Simulation summary

When CdSnSeTe in R-3m (on the lattice of PbSnSeTe) is calculated with PET-OMat-S (machine-learned potential), the minimum optical phonon frequency ω$_{min}$ at the Γ point (imaginary modes negative) is -62.69 cm-1.
We ran HSE06 hybrid DFT on Si-III (sheared by +5.4% between the [001] and [110] axes) and found that its strain-induced change in total energy is 12.30 meV per atom and its shear stress is 4.033 GPa.